DFT results

* CoCs2F6 in #225: DFT-LDA magnetic moment 0.5 μB per atom
* Mn3SiTe4 in I-42m: HSE (remark: not the ground state) magnetic moment 1.8 μB per atom
* CuCoRuTi in #47: GGA-PBEsol magnetic moment 0.3 μB per atom
* ReF6 in R-3: DFT-LDA magnetic moment 0.1 μB per atom